DFT results

Ta2MoO8 (tantalum molybdenum oxide) (Cmm2, orthorhombic), +2.4% biaxial strain parallel to (100) by PBE0@PBE -> theoretical VBM–CBM gap 3.56 eV
monoclinic Ag2CO3, [100] axis strained uniaxially by +1.5% by BEEF-vdW -> electron band mass 0.70 mₑ
Y3PtCd2 (P-3m1) by DFT-r2SCAN -> density of states within about 0.2 eV of the Fermi energy 0.568 states/eV per atom
Fe2Sb3 (R-3c) by DFT-HSE06 -> theoretical VBM–CBM gap 0.00 eV
C14H4I6N4 (P-1, triclinic) by rVV10 -> average volume per atom 18.5 Å³ per atom
C10H6S2 (P-1, triclinic), pressure: 3 GPa by rVV10 (remark: without LO-TO splitting) -> highest-frequency Γ mode without LO–TO splitting 3198 cm^-1
intermetallic TiMnAu4Zn2 (P4/mmm, tetragonal) by PBEsol+DMFT -> largest persistent d-electron local moment in the paramagnet 3.732 μB, maximum equal-time d-shell moment 3.825 μB
C8H8N18O8 (P-1, triclinic) by PBE0 -> theoretical VBM–CBM gap 3.71 eV
CaMgZn2Se4 (calcium magnesium zinc selenide) (P1, triclinic) by DFT-r2SCAN -> formation energy from the elements -1.21 eV per atom
Al3NAs2 (P-3m1, trigonal) by DFT-HSE06 -> average volume per atom 14.5 Å³ per atom
intermetallic Co3AgAl3 (I4mm, tetragonal) by PET-OMat-S (machine-learned potential) -> G_VRH 21.31 GPa, aggregate Young's modulus Y (VRH) 59.93 GPa, single-crystal elastic constant C11 163.2 GPa, single-crystal elastic constant C12 73.51 GPa, single-crystal elastic constant C13 85.77 GPa, single-crystal elastic constant C33 139.3 GPa
Ni2Se3 (nickel selenide) (R-3m, rhombohedral) by rev-vdW-DF2 -> average volume per atom 17.3 Å³ per atom
Li6PO5Br (F-43m) by MACE-MPA-0 (machine-learned potential) -> bulk elastic modulus 64 GPa
intermetallic Pd6AuCu (P4/mmm, tetragonal), [001] axis strained uniaxially by +2.4% by MACE-MPA-0 (machine-learned potential) -> average volume per atom 15.4 Å³ per atom
ordered In2.5Ga0.5Te4 (I-4, tetragonal), [001] axis strained uniaxially by +3% by DFT-r2SCAN -> average transverse strain -0.927 %
InGa2Al2P5 (C222) by WC (remark: doubtful: it includes the strain energy of another functional's geometry) -> relative energy vs. I-4m2 ordering -4.231 meV atom⁻¹
CaCu2GeS4 (I-42m, tetragonal) by rSCAN -> formation energy from the elements -0.87 eV per atom
Ga7AsSb6 (I-4m2, tetragonal) by DFT-r2SCAN -> average volume per atom 27.9 Å³ per atom
intermetallic FeGa3 (P4_2/mnm, tetragonal), +2.25% [100]/[001] shear strain by DFT-HSE06 -> theoretical VBM–CBM gap 0.92 eV
intermetallic Pd2Cu13 (P-1, triclinic), (001) biaxial strain, ε∥ = +3%, ε⊥ = 0 by MEAM (force field) -> energy relative to the unstrained structure 20.18 meV atom⁻¹, average in-plane normal stress (+ tensile, − compressive) 8.323 GPa
L12 Ni3In, +3.6% [110]/[001] shear strain by DFT-PBEsol -> density of states within about 0.2 eV of the Fermi energy 1.040 states/eV per atom, mean Fermi speed 2.304 10⁵ m/s, near-EF spin polarization -45.55 %, largest local magnetic moment (spin contribution) 0.254 μB, energy relative to the unstrained structure 5.359 meV atom⁻¹, shear stress 3.873 GPa
MgFeCl6 (magnesium iron chloride) (R-3, rhombohedral), (10-11)-layered antiferromagnetic order by DFT-PBEsol -> net magnetic moment μ 0.00 μB per atom
intermetallic MoRu (P-3m1, trigonal) by DFT-r2SCAN -> mass per unit volume 11.13 g cm⁻³, mean nearest-neighbour distance 2.678 Å, lattice parameter a 2.730 Å, cell parameter along the c axis 18.21 Å, average distance from the Mo site to its 12 nearest neighbors 2.805 Å
C6H4BrAsO2 (P1, triclinic), pressure: 2 GPa by r²SCAN+D3(BJ) -> electron band mass 1.27 mₑ
TiSiO4 (Cmmm, orthorhombic) by DFT-r2SCAN -> mass per unit volume 4.261 g cm⁻³, mean nearest-neighbour distance 1.821 Å, lattice parameter a 6.221 Å, b 6.290 Å, cell parameter along the c axis 2.788 Å, average distance from the Ti site to its 6 nearest neighbors 1.941 Å
KReF6 (potassium rhenium fluoride) (Fm-3m, cubic) by SCAN+rVV10 -> formation energy from the elements -2.49 eV per atom
intermetallic Y2Ag2MgGa2 (P-1, triclinic), ordered, space group P-1 by DFT-PBEsol -> average volume per atom 20.4 Å³ per atom
intermetallic Ta5MoCo4 (P4/mmm, tetragonal) by EAM (force field) -> average volume per atom 14.8 Å³ per atom
Sr2TaNO3 (Immm), +3% biaxial strain in the (001) plane by DFT-PBEsol -> energy relative to the unstrained structure 23.38 meV atom⁻¹, average in-plane normal stress (+ tensile, − compressive) 8.323 GPa
PbZnS2 (lead zinc sulfide) (P4/mmm, tetragonal), with the lattice vectors of PbZnSe2 by DFT-HSE06 -> density of states within about 0.2 eV of the Fermi energy 0.124 states/eV per atom
intermetallic Nb7Mn (I4/mmm, tetragonal) by HSEsol -> bulk elastic modulus 195 GPa
C10H5ClF2As2OS (P-1, triclinic) by rVV10 -> average volume per atom 14.0 Å³ per atom